Computed values

formula & symmetry & theory & remark & highest Γ-point phonon frequency [cm⁻¹] \\
\hline
CrAl$_3$Ca$_4$SiBO$_{14}$ & P1, no. 1 & r2SCAN+U & without LO-TO splitting & 1049 \\
HfSnTe4 & No. 36 & r2SCAN+rVV10 & without LO-TO splitting & 207 \\